DFT results

1. adsorbate-free, SrO-terminated (001) slab of tetragonal SrTiO<sub>3</sub>, etch step PF3(g) → F (on 3 Sr and 1 Ti) + PF2 (on 1 O and 2 Sr), with the surface's Ti-O, Sr-O and Sr-O parted (PF3 breaking its P-F bond), 1.21 nm² cell: RPBE//r²SCAN+rVV10 (remark: not checked against measurements) ΔE from the separated reactants to the product -2.54 eV
2. aqueous conversion of [Cu(CN)2(H2O)]⁻ (T-shaped, singlet, ligand bound by 2 C) to [Cu(CN)2]⁻ (linear, singlet, ligand bound by 2 C), balanced by liquid water; ligand, in any protonation state: cyanide: ωB97M-V/SMD//B3LYP-D4 with no outer waters (remark: not checked against measurements) change in standard Gibbs free energy at 25 °C -5.9 kJ/mol
3. Si(100)-(2×1):F with one F per dimer atom, etch step (*Si)2(*SiF)SiF + CF3(g) → (*Si)(*SiF)SiF(CF3) + *Si• (CF3• breaking the Si-Si back bond), 1.18 nm² cell: RPBE//r²SCAN+rVV10 (remark: not checked against measurements) initial-state adsorption energy E<sub>ad</sub> (negative for binding) 0.24 eV, reaction energy ΔE<sub>r</sub> (product relative to isolated reactants) 0.06 eV
4. added hydrogen atom in amorphous Ti<sub>47</sub>N<sub>33</sub>O<sub>20</sub>, mean over cells: r2SCAN (remark: not checked against measurements; a learned potential made the glass) zero-point correction to the solution energy at the most stable site from H<sub>2</sub> gas 0.08 eV, ZPE correction to the permeation activation energy, relative to gaseous H<sub>2</sub> 0.02 eV, ZPE correction to the diffusion activation energy -0.06 eV
5. amorphous In-Ga mixed oxide with a molar In-to-Ga ratio of 1:2, O atom (bonded to 1 In and 2 Ga at 1.84 to 2.12 Å), defect-free, quenched sample 5: LAK on r²SCAN geometries (remark: such values missed their lab check; a learned potential made the glass) C_Q(¹⁷O) 4.66 MHz
6. amorphous In-Zn oxide (In:Zn = 1:2), O atom (bonded to 1 In and 3 Zn; 3.62 Å from the defect) at interstitial H (charge +1; as a hydroxyl; nearest metals Zn at 2.5 Å, Zn at 2.6 Å, Zn at 2.6 Å, Zn at 2.7 Å and Zn at 2.9 Å): HSE06 on r²SCAN geometries (remark: such values missed their lab check; a learned potential made the glass) C_Q(¹⁷O) -2.12 MHz
7. AlSb, antimony-site iodine: r²SCAN+rVV10 with HSE06 band edges (remark: such peaks were too low in GaN) photoluminescence peak energy for radiative recombination of a valence-band hole with the defect in charge state 0 0.95 eV
8. bond scission in Ir(CH<sub>2</sub>CHCH<sub>2</sub>)<sub>3</sub>* to give Ir(CH<sub>2</sub>CHCH<sub>2</sub>)<sub>2</sub>* and CH<sub>2</sub>CHCH<sub>2</sub>* on Ir(111) with a pre-existing NH adlayer of density 3.7 nm⁻², 1.61 nm² cell: harmonic transition-state theory on r²SCAN+rVV10//rev-vdW-DF2 (remark: the same calculation in rev-vdW-DF2 missed its lab check on clean surfaces' barriers; counts from the reactant's rearranged layer; the top may be too high, as its layer is in a higher form than the reactant's; the search may have missed a lower arrangement of the layer; any barrier to entering the layer is left out; DFT didn't follow the whole path; the saddle is mainly another motion than the bond's breaking; may be too fast, as any rise to the separated fragments isn't counted) decadic logarithm of the reactive sticking coefficient at 300 °C in the absence of blocking by the layer -2.8
9. Cu at the Σ3 (111)[1-10] symmetric tilt grain boundary in bcc Mo, substituting for Mo 1.9 Å from the boundary plane, one solute atom per 0.69 nm²: r2SCAN (remark: this method missed its lab check) energy change on moving the solute from a substitutional site in bulk Mo to the segregation site -0.23 eV
10. N2 adsorbed on α-cristobalite SiO2(101) with 4.9 F per nm², coverage 0.61 per nm², intact: rev-vdW-DF2//r²SCAN+rVV10 (remark: not checked against measurements) ΔE<sub>ads</sub> (negative means binding) -0.12 eV
11. corundum (Al<sub>2</sub>O<sub>3</sub>), defect pair of aluminum-site germanium and aluminum-site zirconium, charge +1, spin 1/2, about C3 symmetry: PBEsol on HSE06 geometries (remark: this charge is never the stable one) total aluminum spin population 0.02 electrons, total germanium spin population 0.34 electrons, total oxygen spin population 0.58 electrons, total zirconium spin population 0.06 electrons
12. rutile SnO<sub>2</sub> in P4<sub>2</sub>/mnm, tetragonal, defect pair of tin-site tantalum and tin-site zinc, charge 0, spin 1/2, about Cs symmetry, nucleus: Sn with 6 O at 2.03 to 2.09 Å, 4.82 Å from the atom with the most spin, mean of 2 alike: r²SCAN on HSE06 geometries spin-up minus spin-down electron count in the atom's Voronoi cell 0.000 electrons
13. Al(CH<sub>3</sub>)<sub>3</sub> adsorbed at 6.6 I nm⁻² precoverage on the Al-terminated γ-TiAl(110) surface, 1.37 nm² cell: rev-vdW-DF2 (remark: may include a further rebuilding of the surface; a rough estimate, and no saddle) energy barrier for the molecule to penetrate the adlayer, relative to the gas phase 1.81 eV
14. hydroxylated monoclinic HfO<sub>2</sub>(-111), with 2.3 terminal OH, 2.3 bridging OH and 2.3 H<sub>2</sub>O per nm², reaction O-H* + HfCl4 → O-HfCl3* + HCl (first ligand exchange), 1.31 nm² cell: RPBE//r²SCAN+rVV10 (remark: r2SCAN+rVV10 missed its lab check on barriers; a higher saddle may lie on the way; other bonds change too; the path ends above the lowest product, and the step's own rise may be far lower; the products lie above the transition state; the saddle covers only part of the step; the saddle may be that of another motion) overall activation energy (maximum energy increase from any state to any later state, including desorption) 1.17 eV
15. β-Si3N4(0001) with 6.0 OH and 6.0 NH per nm², N atom (in C8H25N4Ti; bonded to 2 C and Ti; one of 3 alike) of reacted Ti(NMe2)4 (turned into C8H25N4Ti (with H from the slab, on O)), coverage 0.67 per nm²: r²SCAN ΔSCF on r²SCAN+rVV10 geometries (remark: its lab check passed, but had no case like this; the surface is metastable, as it has a lower form; other products may be lower) N 1s binding energy (referenced to the vacuum level of the adsorbate-free surface, calibrated to one measured line) 402.91 eV, binding energy offset of the nitrogen 1s photoemission peak from the substrate's own peak 0.08 eV, ΔBE_initial(N 1s) vs. substrate peak 0.01 eV, final-state term of ΔE<sub>B</sub>(N 1s) relative to the substrate peak 0.07 eV
16. gaseous Y(CH3N(CH3)NH)Cl2: ωB97X-D3(BJ) magnitude of the dipole moment 5.27 D
17. O vacancy with 2 N in place of 2 O beside it near the interface of amorphous HfO2 on monolayer MoS2, 1.1 Å into the amorphous HfO2 from interface 1: HSE06+D3(BJ) (remark: one site in one model) total spin moment in charge state +1 1 μ_B, largest atomic Hirshfeld spin population, on N, charge state +1 0.72 μ_B
18. TiSi2 in Cmcm, Os on Ti's site, rich limits set by the pure elements or spontaneous vacancies, ignoring other compounds: RPBE on r²SCAN geometries (remark: not checked against measurements) defect formation energy of dissolved Os, Ti-rich chemical potentials, bulk Os reference 2.41 eV, defect formation energy of dissolved Os, Si-rich chemical potentials, bulk Os reference 1.03 eV
19. ZnO in the flat-layer P6_3/mmc-type hexagonal structure (planarity imposed), cation sites 4.17% occupied by Al and 2.08% vacant for charge neutrality, stress-free, one quasi-random Zn45Al2O48 cell: HSE06 on r²SCAN+rVV10 geometries (remark: this method missed its lab check) theoretical electronic band gap (counting any defect levels) 2.71 eV
20. ZrHfO<sub>4</sub> in Pc, monoclinic, defect pair of hafnium-site strontium and an oxygen vacancy defect, polar orthorhombic phase, Hf and Zr in alternate (001) planes, charge -1, spin 1/2, on the O site with 2 Hf and 1 Zr at a mean 2.11 Å, about C1 symmetry, nucleus: Zr with 7 O at 2.04 to 2.27 Å, 3.53 Å from the atom with the most spin: HSE06 (remark: the isotropic part is numerically unsure by about 3 MHz; the isotropic part lacks core polarization) isotropic ⁹¹Zr HFCC -15.0 MHz
21. TaN in P-6m2, hexagonal, isolated 1.3 nm thick (0001) slab, 9 atomic layers, both faces Ta-terminated, with 6.7 N atoms/nm² adsorbed in an ordered layer on the top face, 300 K, current along [11-20]: PBEsol + non-self-consistent spin-orbit coupling on rescaled r²SCAN geometries (remark: not checked against measurements; a slightly lower magnetic state may exist; for the clean film: functionals differ widely on its moments) ballistic conductance ratio G/G<sub>clean</sub> (same crystallographic direction) 0.928
22. elementary step SiI<sub>2</sub>N(CH<sub>3</sub>)<sub>2</sub>* → SiIN(CH<sub>3</sub>)<sub>2</sub>* + I* on the Si-terminated (210) surface of HfSi (cell with b < c < a): rev-vdW-DF2 (remark: not checked against measurements) reaction energy with each species adsorbed separately -0.41 eV
23. GaF<sub>3</sub>···CH<sub>3</sub>C(O)OH reactant complex on the gas-phase protonolysis pathway to Ga(CH<sub>3</sub>C(O)O)F<sub>2</sub> + HF, singlet: ωB97X-D3(BJ) scissile Ga–F bond distance 1.82 Å, gallium-fluorine bond order from Mayer analysis for the bond that the reaction breaks 0.76, scissile H–O bond distance 1.02 Å, hydrogen-oxygen bond order from Mayer analysis for the bond that the reaction breaks 0.84, r_Ga–O (bond formed during the reaction) 1.95 Å, gallium-oxygen bond order from Mayer analysis for the bond that the reaction forms 0.56
24. wet-etch reaction in which HF in water breaks the Si-Si bond of silicon modeled as a SiF<sub>3</sub>-SiH<sub>2</sub>F cluster, 3 further explicit waters, etchant at 1 mol/L, associative path: ωB97M-V/SMD//B3LYP-D4 (remark: this method missed its lab check) E<sub>elec</sub>(RC) rel. to isolated reactants -48.5 kJ/mol, electronic energy of the first transition state relative to the separated reactants (Si-F forms, Si-O forms and H transfer) -25.8 kJ/mol, electronic energy of the intermediate (IM, adduct) relative to the separated-reactant asymptote -47.8 kJ/mol, electronic energy of the second transition state relative to the separated reactants, Si-Si breaks and H transfer 31.2 kJ/mol, ΔE<sub>elec</sub> of the product complex vs. separated reactants -190.0 kJ/mol